Computed values

* monoclinic scandium sulfide Sc<sub>5</sub>S<sub>2</sub> (#15), (110) surface, thickness t = 11.0 Å: DFT-PBEsol surface energy 1.43 J m⁻²
* BaMnP2Se8 (P-3), (10-10) surface, 10.5 Å film: r2SCAN+rVV10 CBM depth below vacuum 5.58 eV
* monoclinic Ta<sub>7</sub>Mo intermetallic (#10), Nb<sub>Ta</sub> (site 2 of 4), 1/28 substitution: DFT (r2SCAN) unit-cell parameter a 2.857 Å, b 9.243 Å, lattice parameter c 5.454 Å, mean dopant-site bond length (CN = 8) 2.833 Å, volume change per atom -0.020 %
* trigonal ZrRuAl intermetallic (#157), neutral V<sub>Zr</sub>, 27 atoms per supercell, pure elements as reference: rev-vdW-DF2 (remark: doubtful: it includes the strain energy of another functional's geometry) ΔE<sub>f</sub> 3.65 eV
* rhombohedral ordered Ba<sub>0.5</sub>Ca<sub>0.5</sub>RuO<sub>4</sub> (#148), neutral V<sub>O</sub> (3-fold site), 36-atom supercell: DFT (r2SCAN) mean outward relaxation of the nearest neighbours around the defect 0.205 Å, largest displacement of a host atom 0.806 Å
* trigonal hafnium indium nitride Hf<sub>6</sub>In<sub>2</sub>N (#164), (0001) surface, thickness t = 15.3 Å: DFT (r2SCAN) workfunction 4.28 eV
* trigonal Bi<sub>3</sub>Te<sub>2</sub>S (#164), Cl<sub>Te</sub> (6-fold site), 1/12 substitution: M05 (remark: doubtful) net magnetic moment of the simulation cell (spin only) 0.500 μB, maximum site-projected spin moment 0.018 μB
* Heusler MnCo<sub>2</sub>Ge: DFT (r2SCAN) density of states within about 0.4 eV of the Fermi energy 0.350 states/eV per atom, degree of spin polarisation around E<sub>F</sub> 65.13 %, maximum site-projected spin moment 3.227 μB [measured: ordered moment = 3.6 μB (L21, for Mn)]